DFT results

| crystal | symmetry | system | method | remark | result | measured |
|---|---|---|---|---|---|---|
| MgRh6Si4 | P-6m2 | neutral Si vacancy (9-fold site), 33-atom cell, from the pure elements | PET-OMat-S (machine-learned potential) | - | defect formation energy 4.32 eV | - |
| In7N2PAs4 | Imm2 | tin dopant on an indium site (site 1 of 7), 7.14% Sn | r²SCAN+D3(BJ) | doubtful | net magnetic moment of the simulation cell (spin only) 0.467 μB; largest local magnetic moment (spin contribution) 0.037 μB | - |
| Zr3CoNi2Al3 | - | thin film exposing the (10-10) face, about 12 Å thick (on the ordered crystal's own axes), with Pt for the outermost Ni | LDA | - | average DOS within approximately ±0.2 eV of the Fermi level 0.809 states/eV per atom | - |
| SrY3Zn4 | P4/mmm | - | r²SCAN+rVV10 | - | average DOS within approximately ±0.4 eV of the Fermi level 0.700 states/eV per atom | - |
| HfMo2Ga2 | P4/mbm | (100) surface plane, 10.3 Å film | HSE06 | - | E_vac − E_F 4.19 eV | - |
| BaInP | Pnma | - | r2SCAN | - | formation energy from the elements -0.95 eV per atom | - |
| HfNi2As2 | P-3m1 | (11-20) surface plane, 3.9 Å film | HSE06 | doubtful: it includes the strain energy of another functional's geometry | surface energy σ 1.14 J m⁻² | - |
| Cs2Hg3Ge2S8 | P-1 | (110) surface plane, 8.0 Å film | PBEsol | - | EA 3.72 eV | - |
| MgMnPd6 | I4mm | (100) surface, 3.9 Å film | HSE06 | doubtful: it includes the strain energy of another functional's geometry | surface energy σ 1.46 J m⁻² | - |
| TiW2NbO8 | - | thin film exposing the (010) face, about 10 Å thick (on the ordered crystal's own axes) | PBEsol | - | E_vac − E_F 4.92 eV | - |
| W2TiSi2C5 | P3m1 | aluminum dopant on a silicon site (site 2 of 2), 1 in 8 | PBEsol | - | average DOS within approximately ±0.4 eV of the Fermi level 0.375 states/eV per atom | - |
| SrCuInS3 | P21/m | (010) surface plane, 7.8 Å film | HISS | - | calculated bandgap energy 3.04 eV | - |
| Na3N | Pm-3m | neutral nitrogen vacancy, 32-atom cell, N-rich | LDA | - | defect formation energy 0.67 eV | - |
| CoPtNi4 | Cmmm | - | SevenNet-0 (machine-learned potential) | - | bulk modulus K 260 GPa | - |
| Fe2PtNi | R-3m | - | PET-OMat-S (machine-learned potential) | - | volume per atom 12.8 Å3/atom | - |
| Hf4CN | I41md | P substituting for N, 1 in 6 | r2SCAN | - | substitution energy E_sub 2.33 eV | - |
| ordered HgS0.5Se0.25Te0.25 | Pmm2 | arsenic dopant on a selenium site, 1 in 4 | r²SCAN+SOC | doubtful: it includes the strain energy of another functional's geometry | substitution energy E_sub 1.12 eV | - |
| Cd2Zn4S3Se3 | P3m1 | phosphorus dopant on a sulfur site (site 1 of 3), 1 in 12 | r2SCAN | doubtful: the moment doesn't fit the electron count, so bands are partly filled on this k-mesh | calculated widest DOS gap near the Fermi level E_F 1.230 eV; calculated HOMO-LUMO gap 0.000 eV | - |
| ordered Zr0.75Ti0.25As | P3m1 | (11-20) surface plane, 5.6 Å film | r²SCAN+SOC | - | E_vac − E_F 4.10 eV | - |
| Sc2Ga3AlN6 | P2/m | neutral scandium vacancy, 24-atom cell | HSE06 | - | calculated widest DOS gap near the Fermi level E_F 1.407 eV; calculated HOMO-LUMO gap 0.000 eV | - |
| TaNbWRu | F-43m | - | PBEsol | - | ν_H 0.302; longitudinal wave velocity of the polycrystalline aggregate 5.397 km s⁻¹; polycrystalline shear wave velocity 2.874 km s⁻¹; θ_D from elastic constants 379.7 K | - |
| BaMg2O3 | Immm | (100) surface plane, 8.9 Å film | LDA | - | calculated bandgap energy 2.37 eV | - |
| AsP | R-3m | sulfur dopant on a phosphorus site, 1 in 26 | LDA | doubtful: it includes the strain energy of another functional's geometry | substitution energy E_sub 0.65 eV | - |
| CsUZrTe5 | Pmma | neutral Zr vacancy, 32-atom cell | PBEsol | - | average DOS within approximately ±0.4 eV of the Fermi level 0.961 states/eV per atom; electron spin polarization in an energy window around E_F 62.25 %; net magnetic moment of the simulation cell (spin only) 5.251 μB; largest local magnetic moment (spin contribution) 1.621 μB | - |
| Sr2Cu4GeAs3 | P-4m2 | neutral Ge-on-As antisite (5-fold site), 30-atom cell | N12 | - | average DOS within approximately ±0.4 eV of the Fermi level 0.329 states/eV per atom | - |
| ordered Sr0.5Ca0.5Mg2O3 | C2/m | - | r²SCAN+rVV10 | - | electron band mass 0.42 m0 | - |
| MgLaRu | P-62m | - | MACE-MPA-0 (machine-learned potential) | - | bulk modulus K 74 GPa | - |
| BaHf4S8 | R-3m | neutral hafnium vacancy (site 2 of 2), 26-atom cell | r2SCAN | - | mean radial displacement of the defect's first coordination shell (positive outward) 0.040 Å; maximum atomic displacement in the host lattice 0.324 Å | - |
| ordered HfPtS1.5Se2.5 | Cm | 2D form, 2 layers | optB88-vdW | doubtful | EA 5.05 eV | - |
| Fe | R-3m | (0001) surface, 3.9 Å film | HSE06 | doubtful: it includes the strain energy of another functional's geometry | surface energy σ 3.04 J m⁻² | Fe (phase not stated): mean surface energy = 1.95 J/m² (crystal-vapour) |
| RhPt5 | P4/mmm | (110) surface, 5.8 Å film | PET-MAD-S 1.6 (machine-learned potential) | - | surface energy σ 2.06 J m⁻² | - |
| Fr2As3 | Fmmm | - | HSE06 | - | directionally averaged hole effective mass (harmonic mean) 0.626 m0 | - |